Simulation summary

In the lab, Mg2SiO4 (forsterite, Pnma) shows a size of the birefringence of 0.035 (at 589 nm). In the lab, Mg2SiO4 (orthorhombic, Pnma) shows a refractive index of 1.65 (at 589 nm). Within r2SCAN0, of the electrons alone, at long wavelengths, magnesium orthosilicate [Cmc2_1] is found to have a birefringence of 0.035 and a refractive index of 1.714.
Ca1 Te4 Y2 [C2/m] was studied in HSE06, of the electrons alone, at long wavelengths, where its birefringence equals 0.255 and its refractive index equals 2.577.
wurtz-stannite copper zinc silicon sulfide was studied in r2SCAN, of the electrons alone, at long wavelengths, where its birefringence equals 0.095 and its refractive index equals 2.587.
Within HSE06, of the electrons alone, at long wavelengths, Ge2 Hf1 O6 [P4_2/mnm] is found to have a birefringence of 0.106 and a refractive index of 2.005.
Ba3 Ga1 N3 [P6_3/m] was studied in r2SCAN, of the electrons alone, at long wavelengths, where its birefringence equals 0.549 and its refractive index equals 2.610.
B5 H2 K3 O10 [C2] was studied in r2SCANh, of the electrons alone, at long wavelengths, where its birefringence equals 0.033 and its refractive index equals 1.515.
Ca1 O5 Sr4 [C2/m] was studied in r2SCAN0, of the electrons alone, at long wavelengths, where its birefringence equals 0.001 and its refractive index equals 1.798.
Within r2SCAN, of the electrons alone, at long wavelengths, indium tellurate [P321] is found to have a birefringence of 0.050 and a refractive index of 2.003.